First-principles data

At the optB88-vdW//rev-vdW-DF2 level, the reaction Ru(MeCp)2* + H* → Ru(MeCp)* + MeCpH* on Ru(0001) (MeCpH: 1-methylcyclopentadiene) (remark: this method puts whole depositions too far uphill) shows a ΔE_rxn (species adsorbed separately) of -1.62 eV.